First-principles data

According to r2SCAN (VASP), Se on Ag's site at the coherent twin boundary on (111) in Ag (space group Fm-3m) (remark: this method missed its lab check) has a change in fault energy per 1% of sites, estimated for a dilute random solid solution of -1.7 mJ/m².
At the DFT-r2SCAN level, Os on Ir's site at the coherent twin boundary on (111) in Ir (space group Fm-3m) (remark: this method missed its lab check) shows a change in fault energy per 1% of sites, estimated for a dilute random solid solution of -3.4 mJ/m².
At the DFT-r2SCAN level, Pb on Cu's site at the extrinsic stacking fault on (111) in Cu (space group Fm-3m) (remark: this method missed its lab check) shows a change in fault energy per 1% of sites, estimated for a dilute random solid solution of -8.1 mJ/m².
At the DFT-r2SCAN level, Ag on Ru's site at the coherent twin boundary on (111) in Ru (space group Fm-3m) (remark: this method missed its lab check; the reference site may not be converged) shows a change in fault energy per 1% of sites, estimated for a dilute random solid solution of 11.3 mJ/m².
At the DFT-r2SCAN level, Ca on Rh's site at the intrinsic stacking fault on (111) in Rh (space group Fm-3m) (remark: this method missed its lab check) shows a change in fault energy per 1% of sites, estimated for a dilute random solid solution of -19.4 mJ/m².
According to DFT-r2SCAN, Se on Zr's site at the I2 stacking fault on (0001) in Zr (space group P6<sub>3</sub>/mmc) (remark: this method missed its lab check) has a change in fault energy per 1% of sites, estimated for a dilute random solid solution of -30.3 mJ/m².
At the DFT-r2SCAN level, Fe on Al's site at the coherent twin boundary on (111) in Al (space group Fm-3m) (remark: this method missed its lab check; the reference site may not be converged) shows a change in fault energy per 1% of sites, estimated for a dilute random solid solution of 6.6 mJ/m².
According to r2SCAN (VASP), Sb on Au's site at the intrinsic stacking fault on (111) in Au (space group Fm-3m) (remark: this method missed its lab check) has a change in fault energy per 1% of sites, estimated for a dilute random solid solution of -5.4 mJ/m².
At the DFT-r2SCAN level, P on Pt's site at the intrinsic stacking fault on (111) in Pt (space group Fm-3m) (remark: this method missed its lab check; a lower structure may be missing; may be too low, as whole planes slid) shows a change in fault energy per 1% of sites, estimated for a dilute random solid solution of -97.7 mJ/m².
According to DFT-r2SCAN, Cd on Re's site at the I2 stacking fault on (0001) in Re (space group P6<sub>3</sub>/mmc) (remark: this method missed its lab check; the reference site may not be converged) has a change in fault energy per 1% of sites, estimated for a dilute random solid solution of -1.4 mJ/m².
According to r2SCAN (VASP), Pb on Ge's site at the I3 (T2) stacking fault on (0001) in Ge (space group P6<sub>3</sub>/mmc) (q = 0) (remark: not checked against measurements; no larger than its uncertainty) has a change in fault energy per 1% of sites, estimated for a dilute random solid solution of 0.2 mJ/m².
At the r2SCAN (VASP) level, Ti on Si's site at the coherent twin boundary on (111) in Si (space group Fd-3m) (charge 0) (remark: not checked against measurements; no larger than its uncertainty) shows a change in fault energy per 1% of sites, estimated for a dilute random solid solution of -0.2 mJ/m².
At the r2SCAN (VASP) level, Sb on P's site at the coherent twin boundary on (111) in GaP (space group F-43m) (rotation-type twin, total supercell charge 0) (remark: not checked against measurements; no larger than its uncertainty) shows a change in the fault energy per 1% of sites (of the P sites, estimated for a dilute random solution) of 0.0 mJ/m².
At the DFT-r2SCAN level, Ag on Os's site at the I2 stacking fault on (0001) in Os (space group P63/mmc) (remark: this method missed its lab check; the reference site may not be converged) shows a change in fault energy per 1% of sites, estimated for a dilute random solid solution of -39.7 mJ/m².